non-crystalline InGaZnO4, O atom (bonded to 1 In, 1 Ga and 1 Zn; 2.86 Å from the defect) at interstitial H (charge -1; as H on metal; nearest metals Zn at 1.7 Å, Ga at 1.7 Å, Zn at 2.7 Å, Ga at 3.2 Å and Ga at 3.2 Å) by HSE06 on r2SCAN geometries (remark: such values missed their lab check; a learned potential made the glass; usually not the lowest form at this charge) -> ¹⁷O NMR quadrupolar coupling parameter C_Q 4.97 MHz